Computed values

a free-standing (101) film of 8 cation layers cut from polar orthorhombic (Pca21) Hf0.5Zr0.5O2, polar axis c, Hf and Zr in alternate planes, with 1 × (O replaced by 2 F) on each face per 37 Å² cell by r2SCAN+rVV10 (remark: not checked against measurements; it may have no barrier to the lower form; only metastable) → mean bond length in cation layer 1 (counted from the polarization's positive face) 2.074 Å, mean bond length in cation layer 2 (counted from the polarization's positive face) 2.116 Å, mean bond length in cation layer 3 (counted from the polarization's positive face) 2.131 Å, mean bond length in cation layer 4 (counted from the polarization's positive face) 2.125 Å, mean bond length in cation layer 5 (counted from the polarization's positive face) 2.123 Å, mean bond length in cation layer 6 (counted from the polarization's positive face) 2.131 Å
m-HfO2 (111) slab in vacuum (P21/c, 5 cation layers), after adsorption of 1 HF per 49 Å² on each of the two surfaces by r2SCAN+rVV10 (remark: not checked against measurements) → mean bond length in cation layer 1 (counted from the surface, mean of both faces) 2.104 Å, mean bond length in cation layer 2 (counted from the surface, mean of both faces) 2.120 Å, mean bond length in cation layer 3 (counted from the surface, mean of both faces) 2.123 Å
free-standing (010) slab of polar orthorhombic (Pca21) ZrO2 with 7 cation layers, bulk polarization along c, pristine surfaces by r2SCAN+rVV10 (remark: not checked against measurements) → mean bond length in cation layer 1 (counted from the face with the higher vacuum level) 2.072 Å, mean bond length in cation layer 2 (counted from the face with the higher vacuum level) 2.139 Å, mean bond length in cation layer 3 (counted from the face with the higher vacuum level) 2.129 Å, mean bond length in cation layer 4 (counted from the face with the higher vacuum level) 2.148 Å, mean bond length in cation layer 5 (counted from the face with the higher vacuum level) 2.153 Å, mean bond length in cation layer 6 (counted from the face with the higher vacuum level) 2.146 Å